DFT results

1. cubic Be2 Pt1 Ru1 (Fm$\bar{3}$m): r2SCAN+rVV10 shear modulus 119 GPa, E-modulus 306 GPa
2. rock salt yttrium arsenide: GGA-PBEsol shear modulus 55 GPa, E-modulus 134 GPa
3. orthorhombic Fe5 Mn3 (Cmmm): r²SCAN shear modulus 59 GPa, E-modulus 151 GPa
4. perovskite manganese titanate: r2SCAN+U shear modulus 104 GPa, E-modulus 268 GPa
5. triclinic Fe17 O18 (P$\bar{1}$): r2SCAN+U shear modulus 64 GPa, E-modulus 171 GPa
6. orthorhombic Ga2 Ge1 Pd5 (Pbam): r²SCAN shear modulus 36 GPa, E-modulus 100 GPa
7. monoclinic zirconia (P2$_{1}$/m): r²SCAN shear modulus 74 GPa, E-modulus 193 GPa; vs measured: ZrO2 (monoclinic, P21/c): shear modulus 96.3 GPa (polycrystal, 298 K); ZrO2 (phase not stated): Young's modulus 190 GPa (298 K)
8. monoclinic Co1 La4 Sn1 (C2/m): GGA-PBEsol shear modulus 18 GPa, E-modulus 46 GPa
9. orthorhombic Al1 Sc2 Si1 (Amm2): r²SCAN shear modulus 59 GPa, E-modulus 145 GPa
10. CaAu2Zn3 (P6/mmm): r²SCAN shear modulus 36 GPa, E-modulus 95 GPa
11. Ga6MoO12 (R-3): r²SCAN shear modulus 88 GPa, E-modulus 234 GPa
12. Li4Ni3Sn3Sb2O16 (Cm): r2SCAN+U shear modulus 73 GPa, E-modulus 185 GPa
13. tetragonal Ge1 H1 Ti2 (I4/mcm): r²SCAN shear modulus 105 GPa, E-modulus 255 GPa
14. monoclinic Au2 O7 V2 (C2/c): r2SCAN+U shear modulus 13 GPa, E-modulus 34 GPa
15. tetragonal As3 Ca2 Pt7 Sc1 (I$\bar{4}$m2): r²SCAN shear modulus 48 GPa, E-modulus 129 GPa
16. cubic cadmium polonide (F$\bar{4}$3m): r²SCAN shear modulus 11 GPa, E-modulus 31 GPa
17. TiV3O9 (Cc): r2SCAN+U shear modulus 29 GPa, E-modulus 71 GPa
18. tuite (tricalcium phosphate): r²SCAN shear modulus 49 GPa, E-modulus 129 GPa; vs measured: Ca3(PO4)2 (β, R3c): Young's modulus 130 GPa (ceramic, fully dense, ultrasonic)
19. tetragonal Ga2 Ge1 S1 (I$\bar{4}$2d): r²SCAN shear modulus 38 GPa, E-modulus 96 GPa
20. Re4As5S4 (F-43m): r²SCAN shear modulus 60 GPa, E-modulus 150 GPa
21. orthorhombic sodium metasilicate (Cmc2$_{1}$): r²SCAN shear modulus 38 GPa, E-modulus 95 GPa
22. pyrite-type palladium diantimonide: r2SCAN+rVV10 shear modulus 38 GPa, E-modulus 102 GPa
23. hexagonal lithium antimonide: r²SCAN shear modulus 26 GPa, E-modulus 60 GPa
24. Bi5In2O12 (C2/m): r²SCAN shear modulus 35 GPa, E-modulus 95 GPa
25. hexagonal Bi5 Mn1 Nd3 (P6$_{3}$/mcm): GGA-PBEsol shear modulus 21 GPa, E-modulus 57 GPa
26. pyroxene CaZnGe$_{2}$O$_{6}$: r²SCAN shear modulus 50 GPa, E-modulus 130 GPa
27. alpha-ThSi2-type strontium disilicide: r²SCAN shear modulus 42 GPa, E-modulus 101 GPa
28. Ni8Ir3 (C2/m): r²SCAN shear modulus 109 GPa, E-modulus 283 GPa
29. tetragonal Ge7 Ni4 Sc4 (I4/mmm): r²SCAN shear modulus 77 GPa, E-modulus 192 GPa
30. tetragonal Cu1 N2 P1 (I$\bar{4}$2d): r²SCAN shear modulus 108 GPa, E-modulus 279 GPa
31. orthorhombic Al1 La2 Pd2 (Immm): r²SCAN shear modulus 25 GPa, E-modulus 69 GPa
32. monoclinic Au7 Cu3 (C2/m): r²SCAN shear modulus 28 GPa, E-modulus 80 GPa